ωB97M-V//ωB97X-D3(BJ) predicts that OH neutral loss (TaCl4(OH)⁻ → TaCl4⁻, gas phase) (remark: not checked against measurements; a ground state's spin is unsure) has a fragmentation energy at 0 K of 4.81 eV.
ωB97M-V//ωB97X-D3(BJ) predicts that LaClBr⁺ formation from gaseous LaCl2Br⁺ by neutral loss of Cl (remark: not checked against measurements) has a fragmentation energy at 0 K of 1.53 eV.
ωB97M-V//ωB97X-D3(BJ) predicts that the gas-phase dissociation Ga(OSiH3)⁺ → Ga + SiH3O⁺ (rearranged) (remark: not checked against measurements) has a fragmentation energy at 0 K of 1.41 eV.
ωB97M-V//ωB97X-D3(BJ) predicts that the gas-phase reaction ReOCl3⁻ → ReOCl2⁻ + Cl (remark: not checked against measurements) has a fragmentation energy at 0 K of 3.85 eV.
ωB97M-V//ωB97X-D3(BJ) predicts that WCl4(C2H4)⁺ formation from gaseous WCl5(C2H4)⁺ by neutral loss of Cl (remark: not checked against measurements; far from the other functionals) has a fragmentation energy at 0 K of 1.96 eV.
ωB97M-V//ωB97X-D3(BJ) predicts that the gas-phase dissociation MoCl3I⁺ → MoCl2I + Cl⁺ (remark: not checked against measurements) has a fragmentation energy at 0 K of 7.63 eV.
ωB97M-V//ωB97X-D3(BJ) gives the gas-phase dissociation SnF4(CO)⁺ (in loosely held pieces) → SnF4 + CO⁺ (remark: not checked against measurements; DFT may falsely share the charge between the ion's pieces) a fragmentation energy at 0 K of 2.09 eV.
ωB97M-V//ωB97X-D3(BJ) predicts that the gas-phase dissociation GeMeBr3⁺ → GeMeBr2 + Br⁺ (remark: not checked against measurements) has a fragmentation energy at 0 K of 5.06 eV.
ωB97M-V//ωB97X-D3(BJ) predicts that the gas-phase dissociation LaOBr⁻ → LaO⁻ + Br (remark: not checked against measurements) has a fragmentation energy at 0 K of 4.30 eV.
ωB97M-V//ωB97X-D3(BJ) predicts that the gas-phase dissociation Mo(iPr)Cl5⁻ → Mo(iPr)Cl4 + Cl⁻ (remark: not checked against measurements) has a fragmentation energy at 0 K of 2.02 eV.
ωB97M-V//ωB97X-D3(BJ) gives the gas-phase dissociation GeHMeCl⁻ → GeHCl + CH3⁻ (remark: not checked against measurements) a fragmentation energy at 0 K of 3.81 eV.
ωB97M-V//ωB97X-D3(BJ) gives the gas-phase dissociation SeH(OtBu)⁻ → Se(OtBu) + H⁻ (remark: not checked against measurements) a fragmentation energy at 0 K of 2.75 eV.